Calculated properties

diamond cubic Si, Y_Si, 1×10²⁰ cm⁻³ defects in the +1 charge state, Y displaced from the lattice site on relaxation, without phonon–carrier scattering
functional: HSE06 (partly with r²SCAN force constants) + T-matrix and Boltzmann transport
remark: the same calculation in r2SCAN missed its lab check on dopants that give free carriers; rough, as its electronic state depends on the k-points
κL (300 K, boundary MFP 20 nm): 11.4 W/mK
κL (300 K, boundary MFP 100 nm): 18.9 W/mK
κL (300 K, boundary MFP 1000 nm): 26.3 W/mK

an isolated pair of neutral Y and Tc atoms, lowest electronic state found, relative to the separate atoms
functional: scalar-relativistic r²SCAN
remark: not checked against measurements; r2SCAN's free Tc atom has a configuration that isn't the lowest in CCSD(T)
interatomic potential at 1 Å: 184.3 eV
interatomic potential at 1.1 Å: 111.3 eV
interatomic potential at 1.2 Å: 66.98 eV
interatomic potential at 1.3 Å: 39.56 eV
interatomic potential at 1.4 Å: 22.41 eV
interatomic potential at 1.5 Å: 11.74 eV